{"compound": "Y3Au2In", "space_group": "P4/mmm, #123", "method": "SOGGA", "volume [Å³ per atom]": 23.2}
{"compound": "InAl3AsSb3", "space_group": "R3m, #160", "method": "r²SCAN", "volume [Å³ per atom]": 29.1}